{"formula": "sapphire (alumina)", "case": "V(Al)–F(O) pair", "xc": "HSE06 hybrid DFT", "remark": "shallow levels aren't counted", "lowest stable charge state [e]": -2}
{"formula": "baddeleyite-type hafnium oxide", "case": "Li(i)–Y(Hf) pair", "xc": "HSE06 hybrid DFT", "remark": "some electrons of Y_Hf–Li_i(-2) may be the host's own; shallow levels aren't counted", "lowest stable charge state [e]": -2}
{"formula": "low quartz (silica)", "case": "N(O)–Al(Si) pair", "xc": "HSE06 hybrid DFT", "remark": "shallow levels aren't counted", "lowest stable charge state [e]": -2}